Relaxed structures from a DFT study of the reaction SiH3* → SiH2* + H* (decomposition of an adsorbed fragment; the group's H moves to a surface Ga atom that is two bonds from its site, and its Si atom bonds to a surface As atom that is three or more bonds from its site) at two bonded surface atoms (Ga-SiH3 and As-H) on otherwise clean GaAs(110)

They can include metastable forms and reference structures, such as a clean host or a free molecule. Learned potentials proposed many of the starting structures, and made any amorphous part.

A slab (As30Ga30H16Si), relaxed in r2SCAN+rVV10 with the first 24 atoms held:
77
Lattice="11.9806 0 0 0 11.2954 0 0 0 25" pbc="T T F"
H 0 0.529 6.033
H 3.994 0.529 6.033
H 7.987 0.529 6.033
H 1.997 3.73 6
H 5.99 3.73 6
H 9.984 3.73 6
H 0 6.176 6.033
H 3.994 6.176 6.033
H 7.987 6.176 6.033
H 1.997 9.378 6
H 5.99 9.378 6
H 9.984 9.378 6
As 0 1.412 7.282
As 3.994 1.412 7.282
As 7.987 1.412 7.282
Ga 1.997 2.824 7.282
Ga 5.99 2.824 7.282
Ga 9.984 2.824 7.282
As 0 7.06 7.282
As 3.994 7.06 7.282
As 7.987 7.06 7.282
Ga 1.997 8.472 7.282
Ga 5.99 8.472 7.282
Ga 9.984 8.472 7.282
Ga 4.005 5.572 9.243
Ga 7.983 5.569 9.239
Ga 11.975 5.571 9.238
Ga 0 11.218 9.242
Ga 3.995 11.215 9.227
Ga 7.986 11.224 9.243
As 1.998 4.168 9.288
As 5.992 4.151 9.306
As 9.982 4.159 9.294
As 1.996 9.805 9.295
As 5.992 9.806 9.295
As 9.981 9.811 9.29
As 3.999 1.331 11.229
Ga 1.991 2.738 11.248
As 7.988 1.322 11.264
As 11.978 1.319 11.266
Ga 6.004 2.748 11.301
Ga 9.98 2.745 11.27
As 3.998 6.955 11.274
As 7.993 6.955 11.265
As 11.967 6.963 11.258
Ga 1.992 8.366 11.254
Ga 6 8.376 11.26
Ga 9.977 8.395 11.261
As 1.994 4.2 13.23
As 1.985 9.805 13.248
As 9.964 9.839 13.25
Ga 4.001 11.169 13.197
As 6.003 4.117 13.315
As 9.973 4.16 13.279
Ga 4.046 5.579 13.341
Ga 7.963 5.582 13.327
Ga 11.959 5.597 13.319
As 6.023 9.819 13.254
Ga 11.973 11.234 13.32
Ga 7.982 0.01 13.356
Ga 1.83 2.406 14.804
Ga 2.003 7.968 14.811
Ga 6.006 7.984 14.82
Ga 9.99 8 14.804
Ga 9.943 2.326 14.863
As 4.031 1.42 15.103
Ga 6.158 2.8 15.392
As 7.971 1.146 15.517
As 11.944 1.119 15.51
As -0.001 6.799 15.477
As 4.006 6.805 15.489
As 8.006 6.803 15.479
H 3.834 0.474 16.265
Si 5.651 3.826 17.501
H 4.184 4.051 17.612
H 6.355 5.099 17.795
H 6.023 2.837 18.552

A slab (As30Ga30H16Si), relaxed in r2SCAN+rVV10 with the first 24 atoms held:
77
Lattice="11.9806 0 0 0 11.2954 0 0 0 25" pbc="T T F"
H 0 0.529 6.033
H 3.994 0.529 6.033
H 7.987 0.529 6.033
H 1.997 3.73 6
H 5.99 3.73 6
H 9.984 3.73 6
H 0 6.176 6.033
H 3.994 6.176 6.033
H 7.987 6.176 6.033
H 1.997 9.378 6
H 5.99 9.378 6
H 9.984 9.378 6
As 0 1.412 7.282
As 3.994 1.412 7.282
As 7.987 1.412 7.282
Ga 1.997 2.824 7.282
Ga 5.99 2.824 7.282
Ga 9.984 2.824 7.282
As 0 7.06 7.282
As 3.994 7.06 7.282
As 7.987 7.06 7.282
Ga 1.997 8.472 7.282
Ga 5.99 8.472 7.282
Ga 9.984 8.472 7.282
Ga 0.009 5.574 9.248
Ga 3.986 5.565 9.239
Ga 7.99 5.558 9.214
Ga 0.002 11.23 9.246
Ga 3.981 11.216 9.238
Ga 7.995 11.221 9.243
As 1.992 4.143 9.308
As 5.988 4.154 9.283
As 9.991 4.152 9.309
As 1.988 9.807 9.295
As 5.989 9.819 9.287
As 9.993 9.815 9.289
Ga 5.984 2.693 11.22
As 8.003 7.014 11.188
As 3.973 1.312 11.255
As 7.991 1.292 11.277
As 11.97 1.286 11.291
Ga 1.972 2.733 11.3
Ga 9.988 2.722 11.286
As 0.016 6.979 11.277
As 3.987 6.975 11.259
Ga 2.012 8.421 11.292
Ga 5.975 8.399 11.252
Ga 10.012 8.405 11.263
As 5.974 4.144 13.137
Ga 7.961 5.515 13.092
As 1.989 4.115 13.288
As 9.988 4.138 13.295
Ga 0.019 5.552 13.297
Ga 3.968 5.553 13.279
As 5.99 9.841 13.266
As 9.968 9.789 13.3
As 2.023 9.861 13.315
Ga 4.034 0.028 13.358
Ga 0.007 11.266 13.407
Ga 7.993 11.278 13.389
Ga 1.949 7.981 14.828
Ga 5.778 7.998 14.778
Ga 10.044 2.289 14.911
Ga 10.059 7.932 14.85
As 4.131 1.666 15.23
Ga 6.35 2.958 15.227
As 7.848 6.796 15.229
Ga 1.889 2.794 15.369
As 0.072 1.152 15.532
As 8.004 1.176 15.505
As 0.008 6.707 15.523
As 3.911 6.724 15.495
H 4.185 0.713 16.406
H 1.925 3.764 16.587
Si 7.255 4.853 16.59
H 8.587 4.444 17.134
H 6.502 5.462 17.721

A slab (As30Ga30H16Si), relaxed in r2SCAN+rVV10 with the first 24 atoms held:
77
Lattice="11.9806 0 0 0 11.2954 0 0 0 25" pbc="T T F"
H 0 0.529 6.033
H 3.994 0.529 6.033
H 7.987 0.529 6.033
H 1.997 3.73 6
H 5.99 3.73 6
H 9.984 3.73 6
H 0 6.176 6.033
H 3.994 6.176 6.033
H 7.987 6.176 6.033
H 1.997 9.378 6
H 5.99 9.378 6
H 9.984 9.378 6
As 0 1.412 7.282
As 3.994 1.412 7.282
As 7.987 1.412 7.282
Ga 1.997 2.824 7.282
Ga 5.99 2.824 7.282
Ga 9.984 2.824 7.282
As 0 7.06 7.282
As 3.994 7.06 7.282
As 7.987 7.06 7.282
Ga 1.997 8.472 7.282
Ga 5.99 8.472 7.282
Ga 9.984 8.472 7.282
Ga 3.991 5.561 9.221
Ga 7.989 5.563 9.235
Ga 11.978 5.574 9.248
Ga 0 11.228 9.244
Ga 3.986 11.216 9.235
Ga 7.998 11.221 9.246
As 9.988 4.148 9.307
As 1.993 4.151 9.305
As 5.989 4.151 9.286
As 1.987 9.812 9.295
As 5.994 9.819 9.288
As 9.989 9.813 9.288
Ga 6.011 2.69 11.227
As 3.983 7.008 11.209
As 7.993 6.985 11.242
As 0.015 1.282 11.287
As 3.989 1.299 11.257
As 8.008 1.299 11.281
Ga 1.986 2.725 11.283
Ga 10.004 2.724 11.287
As 11.951 6.985 11.272
Ga 1.972 8.391 11.268
Ga 6.003 8.405 11.259
Ga 9.962 8.434 11.283
As 6.011 4.151 13.137
Ga 4 5.494 13.115
As 1.987 4.107 13.268
As 9.99 4.152 13.282
Ga 0.029 5.554 13.283
Ga 7.993 5.573 13.255
As 2.011 9.755 13.33
As 6.014 9.849 13.279
As 9.947 9.879 13.29
Ga 3.982 11.219 13.307
Ga 0 11.254 13.396
Ga 7.944 0.091 13.456
Ga 6.208 7.997 14.785
Ga 10.061 8.005 14.789
Ga 9.911 2.346 14.923
Ga 1.962 7.882 14.89
As 3.914 1.524 15.146
Ga 1.745 2.747 15.327
Ga 5.927 3.007 15.276
As 4.179 6.743 15.274
As 11.906 1.137 15.509
As 8.108 6.741 15.461
As 11.972 6.698 15.514
As 7.81 1.378 15.588
H 4.027 0.623 16.356
H 1.818 3.718 16.539
Si 5.022 4.884 16.667
H 3.848 4.497 17.493
H 5.951 5.625 17.561
